Task: estimate the HSE06 on r2SCAN geometries result for a Zn atom (bonded to 4 O; 2.47 Å from the defect) at interstitial H (charge +1; as a hydroxyl; nearest metals Ga at 2.4 Å, Zn at 2.5 Å, Zn at 2.6 Å, In at 2.9 Å and Zn at 2.9 Å) in melt-quenched amorphous InGaZnO4 (quench rate 270 K/ps) (remark: such values missed their lab check; a learned potential made the glass; includes a lasting rearrangement of the glass).
Answer: ⁶⁷Zn NQCC (C_Q) -17.5 MHz

Q: What does HSE06 ΔSCF on r2SCAN geometries give for a Ga atom (neighbours O at 1.83, 1.86 and 1.92 Å; H at 1.55 Å; nearest metal Zn at 2.95 Å; 1.55 Å from the defect) at interstitial H (charge -1; as H on metal; nearest metals Ga at 1.6 Å, Ga at 2.9 Å, Ga at 3.1 Å, In at 3.2 Å and In at 3.2 Å) in amorphous In-Ga-Zn oxide (In:Ga:Zn = 1:4:1) (remark: not checked against measurements; a learned potential made the glass; usually not the lowest form at this charge; includes a lasting rearrangement of the glass; without the cell's charged background, about 0.2 eV higher per unit of positive charge)?
A: The Ga 2p core-level binding energy shift relative to the Ga average in the defect-free film is -0.48 eV.

Task: estimate the transition-state theory with Eckart tunneling on CCSD(T)//ωB97X-D3(BJ) result for the bimolecular gas-phase exchange WF6 + BCl3 → WClF5 + BCl2F (remark: not checked against measurements; its basis overbinds saddles with such heavy atoms, so the barrier is probably too low).
Answer: log₁₀ of the second-order rate constant (cm³ molecule⁻¹ s⁻¹) in the infinite-pressure limit at 100 °C -24.9, log₁₀ of the second-order rate constant (cm³ molecule⁻¹ s⁻¹) in the infinite-pressure limit at 200 °C -22.6, log₁₀ of the second-order rate constant (cm³ molecule⁻¹ s⁻¹) in the infinite-pressure limit at 300 °C -21.0 and log₁₀ of the second-order rate constant (cm³ molecule⁻¹ s⁻¹) in the infinite-pressure limit at 400 °C -19.9

Task: estimate the rev-vdW-DF2 result for CH3CH(CH3)CHC(CH3)CH3 on Ru(10-15).
Answer: closest C(ads)–Ru(surf) contact 2.11 Å, closest H(ads)–Ru(surf) contact 1.87 Å, C-H bond length of the adsorbed species 1.20 Å and r_max(C–C), adsorbate-internal bonds 1.54 Å

Task: estimate the PBEsol ΔSCF on r2SCAN+rVV10 geometries result for a C atom (in C6H20HfN3O3Sn; bonded to 3 H and N; C-N 1.45 Å; one of 4 alike) of the adsorbed product of the step Sn-O-H* + Hf(NMe2)4 → Sn-O-Hf(NMe2)3* + HNMe2 (earlier: SnCl4 binds at O-H and loses Cl as HCl, then H2O replaces the grafted group's Cl with OH, releasing HCl (three times)) on α-cristobalite SiO2(101) surface with 4.9 single silanol groups per nm² (coverage 0.61 per nm²) (remark: its lab check passed, but had no case like this; the product may have lower forms).
Answer: C 1s XPS binding energy referred to the vacuum level of the surface before adsorption and calibrated to a single measured peak 291.04 eV

Task: estimate the RPBE on r2SCAN geometries result for one impact of a neutral 25 eV Ar atom on pristine (100)-oriented Si0.5Ge0.5 surface with p(2×2)-ordered asymmetric dimers (incident along the normal, aimed at a point 0.1 Å from the middle of the widest gap between the top atoms, on a line that passes 0.51 Å from Ge 2.9 Å below the top and 1.52 Å from Ge 4.3 Å below the top, slab at 0 K) (remark: not checked against measurements; one trajectory, not a mean; too near zero to tell its sign).
Answer: residual energy change ΔE (relaxed slab and departed species at rest minus unperturbed slab and free projectile) 0.05 eV

Q: What does PBE0-D3(BJ)//ωB97X-D3(BJ) give for the gas-phase dissociation GeMe3Br → GeMe3 + Br (remark: not checked against measurements)?
A: The BDE at 0 K is 3.87 eV.

Task: estimate the r2SCAN meta-GGA result for Mo substituting for Si at the coincidence interface of tetragonal MoSi2(110) with N-terminated TiN(111) (substituting on the most compressed Si site, one antisite atom per 0.71 nm², matched at 4:9 surface cells, rotated by 0.1°, TiN strained by 0.9% and 0.6%) (remark: not checked against measurements; an idealized interface, with no sites tried inside the TiN; the antisite atom relaxes over 1 Å off that site).
Answer: energy change on moving the solute from a substitutional site in bulk MoSi2 to the segregation site -3.29 eV

Q: What does CCSD(T)//ωB97X-D3(BJ) give for the gas-phase dissociation Se(tBu)Cl → Se(tBu) + Cl (remark: not checked against measurements)?
A: The BDE at 0 K is 2.71 eV.

Q: What does HSE06 hybrid DFT give for m-phase ZrO2 (P21/c) containing yttrium at 12.5% and niobium at 12.5% of all cations (stress-free, one quasi-random Zr24Y4Nb4O64 cell) (remark: not checked against measurements)?
A: The ε∞ (mean) is 4.56.

Task: estimate the transition-state theory on optB88-vdW//r2SCAN+rVV10 result for the reaction C4H10O3P* + H2O → BuPO3H2 + OH* at a full inhibitor layer of butylphosphonic acid (bound by BuPO3H2 + OH* → PC4H10O3* + H2O; 3.3 per nm²) on amorphous HfO2 film surface with an areal OH density of 6.7/nm² (1.19 nm² cell, gas at 10 Pa) (remark: r2SCAN+rVV10 missed its lab check on layers' densities and losses; one patch of a glass that a learned potential made; the saddle may be that of another motion).
Answer: log10(k_rev/s⁻¹) at 250 °C 11.8 and log10 of the reactive sticking probability at 250 °C -16.9

Q: What does ωB97M-V/SMD//B3LYP-D4 give for the aqueous reaction NH3 + Ga(OH)2(NHGa(OH)2(H2O))(H2O) → Ga(OH)2(NH2)(H2O) + Ga(OH)2(NH2)(H2O) (undissociated molecules at 1 mol/L in pure water, no explicit solvent) (remark: checked against only a few measurements)?
A: The ΔG_rxn at 25 °C is -52.2 kJ mol⁻¹ and the ΔE_elec of reaction is -35.0 kJ mol⁻¹.